Q: What does HSE06+D3 give for a freestanding sheet of IrPS3Se in C2/m (2-layer slab)?
A: The electron affinity is 3.9 eV.

Q: What does DFT (LDA) give for the neutral nitrogen self-interstitial (N_i) in Hf4BN3 in Pm-3m (32-atom host supercell, chemical potentials taken from the elemental phases) (remark: doubtful: it includes the strain energy of another functional's geometry)?
A: The defect formation energy is 0.8 eV.

Task: estimate the TPSS result for the (010) facet of strontium carbonate (SrCO3) in P21/m (slab thickness = 10.1 Å).
Answer: electron affinity 1.6 eV

Q: What does DFT (LDA) give for Sc2PtNiZn4 in Amm2?
A: The density of states within about 0.4 eV of the Fermi level is 0.540 states/eV per atom.

Task: estimate the PET-MAD-S 1.6 (machine-learned potential) result for the (001) Mo2V surface in C2/m (slab thickness = 8.7 Å).
Answer: surface energy 3.0 J/m2

Q: What does vdW-DF3-opt2 give for the (100) surface of RbCaSb in P4/nmm (8.0 Å film)?
A: The electron affinity is 3.1 eV.

Task: estimate the DFT-r2SCAN result for ordered Mg4Ag3Al0.5Ga0.5 in I4/mmm (remark: doubtful: the cell and its end members may not have kept one structure).
Answer: energy of mixing from Mg4Ag3Ga and Mg4Ag3Al in the P4/mmm structure 2.097 meV/atom

Q: What does r2SCAN+rVV10 give for a neutral selenium vacancy (V_Se) (site 4 of 4) in Pt4HfS2Se8 in P-3m1 (45-atom host supercell, chemical potentials taken from the elemental phases) (remark: doubtful: it includes the strain energy of another functional's geometry)?
A: The defect formation energy is 2.0 eV.

Q: What does DFT-PBEsol give for the (0001) facet of triiron aluminide (Fe3Al) in P63/mmc (slab thickness = 10.3 Å)?
A: The net moment is 1.7 μB/atom.

Q: What does DFT-HSE06 give for TaAuZn2 in Cmmm?
A: The volume is 16 Å³/atom.

Task: estimate the DFT-HSE06 result for the (100) surface of SrMg4 in I4/m (10.8 Å film) (remark: doubtful: the cells may differ in a second way, such as a distortion that only some of them made, so their differences needn't come from the stated change).
Answer: work function 2.8 eV

Task: estimate the HISS result for the (010) TiGeN2O surface in Cc (slab thickness = 6.0 Å).
Answer: calculated smallest direct gap 3.790 eV

Q: What does TM give for the (101) ScBaSi surface in P4/nmm (slab thickness = 8.0 Å)?
A: The calculated band gap is 0.0 eV.

Q: What does MACE-MPA-0 (machine-learned potential) give for niobium at the silicon position (Nb_Si) in alpha-iron disilicide (substituted fraction x = 1/16)?
A: The substitution energy is 0.9 eV.

Q: What does DFT-r2SCAN give for a neutral Ir vacancy (next to 8 Al, 3 Cu and 3 Ir) in IrNi2CuAl4 in Pmm2 (32-atom cell)?
A: The density of states within about 0.4 eV of the Fermi level is 0.323 states/eV per atom.

Q: What does TM give for tungsten at the magnesium position (W_Mg) in LiNbO3-type magnesium titanium trioxide in R3c (substituted fraction x = 1/8)?
A: The net spin moment of the cell is 2 μB and the largest spin moment on one atom is 1.329 μB.

Q: What does DFT-HSE06 give for the (101) Sn4In2PdSr2 surface in I4/mmm (slab thickness = 22.7 Å)?
A: The work function is 3.8 eV.

Q: What does PBEsol+DMFT give for sodium nickel dioxide (NaNiO2) in Pmmn?
A: The calculated band gap is 0.3 eV.

Task: estimate the DFT-r2SCAN result for AgSrBaSbO6 in I-4.
Answer: hole mass (harmonic mean over directions) 1.858 m_e, shear modulus (Hill average) 44.26 GPa, Young's modulus (Hill average) 118.1 GPa, Poisson's ratio (Hill average) 0.334, longitudinal speed of sound in a polycrystal 5.225 km/s and transverse speed of sound in a polycrystal 2.606 km/s

Task: estimate the DFT-PBEsol result for a neutral gallium antisite on the indium site (Ga_In) (site 1 of 2) in GaIn2As3 in P21 (24-atom host supercell, chemical potentials taken from the elemental phases).
Answer: defect formation energy -0.1 eV

Q: What does DFT-HSE06 give for W2MoGe3Si3 in Amm2?
A: The calculated band gap is 0.0 eV.

Task: estimate the r2SCAN+rVV10 result for a neutral molybdenum antisite on the tellurium site (Mo_Te) in ordered W0.75Mo0.25Se1.5Te0.5 in Imm2 (supercell of 24 atoms).
Answer: mean outward shift of the defect site's first shell of neighbours -0.134 Å and largest shift of a host atom 0.163 Å

Task: estimate the DFT-r2SCAN result for the neutral nitrogen self-interstitial (N_i) in pyrite-type palladium dinitride in Pa-3 (supercell of 48 atoms, under palladium-rich conditions).
Answer: defect formation energy 2.8 eV

Task: estimate the DFT-HSE06 result for BeRbCl3 in C2/m.
Answer: calculated widest gap near the Fermi level 6.875 eV and calculated gap between filled and empty levels 6.875 eV